First-principles data

Task: estimate the DFT (r2SCAN) result for B-site S in NpB2C (R-3m) (1-in-12 replacement).
Answer: N(E) within ~0.4 eV of EF 0.447 states/eV per atom, near-EF spin polarization 43.20 %, total magnetic moment per cell 20.2 Bohr magnetons and largest on-site spin moment 3.531 Bohr magnetons

Task: estimate the DFT (PBEsol) result for MoPt3Pd3 (P63/m).
Answer: N(E) within ~0.4 eV of EF 0.908 states/eV per atom, Hill shear modulus 86.92 GPa, VRH Young's modulus 234.4 GPa, single-crystal elastic constant C11 384.9 GPa, single-crystal elastic constant C12 195.7 GPa and single-crystal elastic constant C13 179.5 GPa